First-principles data

| formula | space group | theory | result |
|---|---|---|---|
| monoclinic LiCuO2 | C2/m | r2SCAN+rVV10 | lowest zone-center optical phonon frequency 160 cm⁻¹; highest phonon frequency at Γ with the non-analytical term correction 730 cm⁻¹ |
| cubic Cs3LaCl6 | Fm-3m | r2SCAN+rVV10 | lowest zone-center optical phonon frequency -60 cm⁻¹; highest phonon frequency at Γ with the non-analytical term correction 282 cm⁻¹ |
| berlinite (AlPO4) | P3121 | r2SCAN+rVV10 | lowest zone-center optical phonon frequency 56 cm⁻¹; highest phonon frequency at Γ with the non-analytical term correction 1243 cm⁻¹ |
| ZnGaON | Pmn21 | r2SCAN+rVV10 | lowest zone-center optical phonon frequency 109 cm⁻¹; highest phonon frequency at Γ with the non-analytical term correction 721 cm⁻¹; mean polar phonon frequency 389 cm⁻¹ |
| trigonal TlPt2S3 | P-3m1 | r2SCAN+rVV10 | lowest zone-center optical phonon frequency 50 cm⁻¹; highest phonon frequency at Γ with the non-analytical term correction 356 cm⁻¹ |
| Hg2Zn3(CN)4Cl2 | Cm | r2SCAN+rVV10 | lowest zone-center optical phonon frequency 24 cm⁻¹; highest phonon frequency at Γ with the non-analytical term correction 2282 cm⁻¹ |
| triclinic Zr2Te4O11Br2 | P-1 | r2SCAN+rVV10 | lowest zone-center optical phonon frequency 49 cm⁻¹; highest phonon frequency at Γ with the non-analytical term correction 933 cm⁻¹; lowest principal value of static ε_r 11.68 |
| hexagonal Ti2CP | P63/mmc | DFT-r2SCAN | lowest zone-center optical phonon frequency 157 cm⁻¹; highest Γ-point phonon frequency without LO–TO splitting 571 cm⁻¹ |